Calculations on O on the N site (ON) (site 1 of 5) in ZrHf₇C₃N₅ in P3m1, no. 156 (5% O) with DFT-r2SCAN yield a lattice constant a of 3.182 Å, a unit-cell edge length c of 21.97 Å, an average of the 6 shortest interatomic distances from the doping site of 2.354 Å and a ΔV_atom/V_atom of 0.080 %.

Calculations on F on the O site (FO) in MnMgC₂O₆ in R3̄, no. 148 (1 in 18) with DFT-r2SCAN yield a lattice constant a of 4.745 Å, a unit-cell edge length c of 15.28 Å, an avg. dopant–NN distance of 1.939 Å and a ΔV_atom/V_atom of 1.469 %.

Calculations on Nb substituting for Ti in Ti3Rh2In3 in P-62m (1 in 9) with DFT-r2SCAN yield a lattice constant a of 7.308 Å, a unit-cell edge length c of 3.051 Å, an average of the 12 shortest interatomic distances from the doping site of 2.922 Å and a ΔV_atom/V_atom of 0.367 %.

With DFT-r2SCAN, we obtain for Zn₅CdTe₆ in Cm, no. 8 a lattice constant a of 22.74 Å, a lattice parameter b of 4.359 Å, a unit-cell edge length c of 7.186 Å and a β (conventional cell) of 90.04 deg.

Calculations on Co₇Ge₃Si in P3m1, no. 156 with DFT-r2SCAN yield a lattice constant a of 3.905 Å and a unit-cell edge length c of 10.01 Å.

With DFT-r2SCAN, we obtain for Pd5Au2Sb in C2/m a lattice constant a of 5.840 Å, a lattice parameter b of 5.840 Å and a unit-cell edge length c of 8.122 Å.

With DFT-r2SCAN, we obtain for B substituting for Si in Ca2GeSiN4 in I-4 (1 in 4) a lattice constant a of 5.311 Å, a unit-cell edge length c of 6.998 Å, an average of the 4 shortest interatomic distances from the doping site of 1.622 Å and a ΔV_atom/V_atom of -1.976 %.

With DFT-r2SCAN, we obtain for AlFeGe in I4mm, no. 107 a lattice constant a of 3.155 Å and a unit-cell edge length c of 7.825 Å.